Task: estimate the r²SCAN+rVV10 result for MnTeO3 (manganese tellurite) (R3c, No. 161).
Answer: E_form -1.35 eV per atom

Task: estimate the r²SCAN result for KLu(SO4)2 (R-3).
Answer: magnetization M 0.00 μB/atom

Task: estimate the r²SCAN result for strontium europium osmium phosphide (SrEuOs4P4) (P4/mmm, No. 123).
Answer: computed bandgap energy 0.00 eV

Task: estimate the GGA-PBE result for GeSeV6 (Pm-3, No. 200).
Answer: mean atomic volume 13.3 A^3/atom

Q: What does r²SCAN give for Gd2O3 (Ia-3)?
A: The largest local moment is 6.86 μB, the spontaneous magnetization is 0.00 T and the energy by which FM order is favored over the best competing order is -5 meV per magnetic atom.

Q: What does r²SCAN+rVV10 give for Cl2Re3Te4Tl (P-1, No. 2)?
A: The calculated density is 8.21 g/cm³, the energy relative to the most stable decomposition products is 17 meV per atom and the E_coh per atom is 4.38 eV per atom.

Q: What does r²SCAN+U give for sodium vanadium oxide (NaV4O10) (P2_1/c, No. 14)?
A: The E_form is -2.34 eV per atom.

Q: What does r²SCAN give for lanthanum actinium nickel oxide (LaAcNiO4) (I4mm, No. 107)?
A: The mean atomic volume is 14.0 A^3/atom.

Task: estimate the r²SCAN result for VRu3PtBe3 (R-3m).
Answer: largest local moment 0.18 μB, spontaneous magnetization 0.06 T, magnitude of the spin polarization at the Fermi level 14 % and energy by which FM order is favored over the best competing order 1 meV per magnetic atom

Q: What does r²SCAN give for potassium copper manganese fluoride (K3Cu3MnF12) (C2/c, No. 15)?
A: The E_form is -2.48 eV per atom.

Q: What does r²SCAN give for lanthanum iridium phosphide (LaIr2P2) (P4/nmm, No. 129)?
A: The shear modulus G is 90 GPa and the Young's modulus of elasticity is 233 GPa.

Task: estimate the r²SCAN result for orthorhombic SnTi3 (no spin).
Answer: shear modulus G 61 GPa and Young's modulus of elasticity 157 GPa

Q: What does GGA-PBE give for hexagonal zirconium monoxide?
A: The magnetization M is 0.00 μB/atom.

Q: What does r²SCAN+U+rVV10 give for TlBiFeO3Cl (P4/nmm)?
A: The magnetization M is 0.00 μB/atom.

Q: What does GGA-PBE give for Cs2LiMnCl6 (P42/mnm)?
A: The magnetization M is 0.40 μB/atom.

Q: What does r²SCAN give for NiSiSe (P213)?
A: The mean atomic volume is 15.4 A^3/atom.